Computed values

Compound & Space group & Method & Atomic volume [Å³/atom] \\
\hline
tetragonal Y$_3$Ru$_2$Cu & P4/mmm, tetragonal & r2SCAN meta-GGA & 20 \\